Formula & Symmetry & Method & 365 nm k value of the film & Film refractive index at 365 nm \\
\hline
FeVMoO7 & P-1 & r²SCAN+U with the gap of HSE06, with independent particles & 0.00 & 2.42 \\
Ca16Zr9Ta7O41N7 & P1 & r²SCAN with the gap of HSE06, with independent particles & 0.00 & 2.37 \\
rhombohedral Ca$_{2}$Rh$_{3}$P & R$\bar{3}$m, no. 166 & r²SCAN, with independent particles & 2.21 & 1.74 \\
orthorhombic Zn$_{3}$CrN$_{4}$ & Pmn2$_{1}$, no. 31 & r²SCAN with the gap of HSE06, with independent particles & 1.56 & 3.02 \\